DFT results

Formula  Symmetry  Theory  Vibrational frequency with the highest IR intensity [cm-1]  Intensity of the strongest infrared line [km/mol]  IR intensity summed over all modes [km/mol]  Highest polar longitudinal optical phonon frequency [cm-1]
CaSn(SO4)3  R3c, No. 161  r2SCAN meta-GGA  966  2577  12473  1325
strontium copper indium sulfide (SrCuInS3)  P2_1/m, No. 11  r2SCAN meta-GGA  189  551  2120  305
K4Ru(NO2)6  R-3  r2SCAN meta-GGA  1343  3713  9636  1389
Na2ZnGeO4  Pc, No. 7  r2SCAN meta-GGA  710  518  3336  796
silver copper scandium oxide (AgCuSc2O4)  P-6m2, No. 187  r2SCAN meta-GGA  349  4267  6256  746
K2PdAs2  Cmcm  r2SCAN+rVV10 and r2SCAN  283  73.5  447  291
copper vanadium oxide (CuV3O8)  P-1, No. 2  PBEsol+U  639  4163  18563  984
indium gallium sulfide (InGaS3)  Cmc2_1, No. 36  r2SCAN+rVV10 and r2SCAN  256  373  1760  419
Cu3Zn(OH)6Cl2  R-3m  r2SCAN and HSE06  3454  6675  13864  3541
Cs2K2TeO5  P4_2/mnm, No. 136  r2SCAN meta-GGA  661  894  3739  712
Ag(C2H6N2S)(CN)  P-1, No. 2  r2SCAN+rVV10 and r2SCAN  3292  1997  6666  3483
Sr7H12Cl2  P-6, No. 174  r2SCAN meta-GGA  717  8755  35067  1080
cesium gold oxide (CsAuO)  I4/mmm, No. 139  r2SCAN+rVV10 and r2SCAN  535  415  620  568
calcium yttrium rhodium oxide (CaY2RhO6)  P2_1/c, No. 14  PBEsol+U  501  1272  8801  673
copper beryllium gallium telluride (CuBe2GaTe4)  I-42m, No. 121  r2SCAN+rVV10 and r2SCAN  415  1174  2006  482
KDy(CO3)2  C2/c  r2SCAN meta-GGA  1533  2693  8051  1657